{"formula": "In4GaAs4Sb", "sg": "I-4m2", "case": "(100) surface, 4.3 Å film", "xc": "DFT (r2SCAN)", "surface energy per unit area [J m⁻²]": 0.44}
{"formula": "cubic Fe₃MnNb₄", "sg": "Im3̄m", "xc": "DFT (PBEsol)", "magnetic moment per atom [μB per atom]": 0.35}
{"formula": "BaV3O8", "sg": "P21/m", "case": "N substituting for O (site 3 of 6), 1 in 32", "xc": "DFT (r2SCAN)", "substitution energy [eV]": 3.87}
{"formula": "TaNb2Rh3", "sg": "P4/mmm", "case": "neutral Ta vacancy, 24-atom cell, from the pure elements", "xc": "DFT (PBEsol)", "E_form [eV]": 2.27}
{"formula": "orthorhombic Co₂PuSi₂", "sg": "Fmmm", "xc": "DFT (PBEsol)", "lattice constant a [Å]": 5.388, "lattice parameter b [Å]": 5.398, "unit-cell parameter c [Å]": 9.744}
{"formula": "tetragonal Al₂AsBi", "sg": "I4̄2d", "case": "(110) slab, d_slab = 10.6 Å", "xc": "MS0", "conduction band minimum below the vacuum level [eV]": 4.24}
{"formula": "tetragonal Nb₃TaPb₂Ba₂O₁₂", "sg": "I4mm", "xc": "PBEsol+DMFT", "max. long-lived d moment (PM state) [μ_B]": 0.287, "largest instantaneous d-shell moment m_inst [μ_B]": 1.536, "quasiparticle mass enhancement": 1.254}
{"formula": "Y4PdNi", "sg": "C2/c", "case": "(001) surface, 10.2 Å film", "xc": "AM05", "density of states N(E) averaged over approximately E_F ± 0.2 eV [states/eV per atom]": 1.191}